Calculations on Sc-doped polar orthorhombic Hf0.5Zr0.5O2 (Pca2₁) with Sc on 6.25% of cation sites and charge-compensating vacancies on 1.56% of O sites ((111) film, biaxial strain ε = +3%, one quasi-random cation arrangement in a Hf15Zr15Sc2O63 cell) with HSE06 on r²SCAN+rVV10 geometries (remark: not checked against measurements) yield a calculated VBM–CBM gap (counting any defect levels) of 5.10 eV. With HSE06 on r²SCAN+rVV10 geometries, we obtain for indium-doped GaN, hexagonal BN-like polymorph with planarity enforced, 25% cation-site doping (fully relaxed, single Ga36In12N48 SQS) (remark: this method missed its lab check) a calculated VBM–CBM gap (counting any defect levels) of 2.09 eV. With HSE06 on r²SCAN+rVV10 geometries, we obtain for scandium-doped wurtzite AlN (50% of cation sites) (zero stress, single Al24Sc24N48 SQS, lowest-energy unconstrained switching path found, 48 f.u. reversed) (remark: the saddle is unconfirmed) a calculated VBM–CBM gap (at the transition state) of 2.27 eV. With HSE06 on r²SCAN+rVV10 geometries, we obtain for zinc blende GaN co-doped with 16.7% Mg and 16.7% Si on the cation sites (fully relaxed, single Ga32Mg8Si8N48 SQS) (remark: this method missed its lab check) a calculated VBM–CBM gap (counting any defect levels) of 3.28 eV.